Calculated properties

| Compound | Symmetry | Case | Theory | Remark | Isotropic ¹¹B hyperfine coupling a [MHz] | Axial ¹¹B hyperfine coupling b (A∥ = a + 2b) [MHz] |
|---|---|---|---|---|---|---|
| c-boron nitride | - | Va_N-Mg_B complex, charge +1, spin 1/2, about C3v symmetry, nucleus: B with 4 N at 1.54 to 1.61 Å, 2.37 Å from the atom with the most spin, mean of 6 alike | hybrid DFT (HSE06) | in a test radical the isotropic part was over 25% off the all-electron value | 5.34 | 1.00 |
| α-quartz SiO2 | P3221 | B on Si's site next to interstitial K, charge +1, spin 1/2, about C1 symmetry, nucleus: B with 3 O at 1.35 to 1.38 Å, part of the defect, 2.79 Å from the atom with the most spin | hybrid DFT (HSE06) | in a test radical the isotropic part was over 25% off the all-electron value | -0.32 | 1.01 |